Al3Li in Pm-3m, stoichiometric crystal / PBEsol + transition-state theory with r2SCAN vibrations (remark: the same calculation in r2SCAN missed its lab check on diffusion in compounds; a lower path may exist) / -d ln D/d(1/k$_{BT}$) at 300 °C, D being the net-transport (not tracer) diffusivity of Li: 1.87 eV / lg D of Li at 100 °C, mass-transport diffusivity rather than tracer diffusivity, D in cm² s⁻¹: -25.0 / lg D of Li at 300 °C, mass-transport diffusivity rather than tracer diffusivity, D in cm² s⁻¹: -16.2 / lg D of Li at 400 °C, mass-transport diffusivity rather than tracer diffusivity, D in cm² s⁻¹: -13.7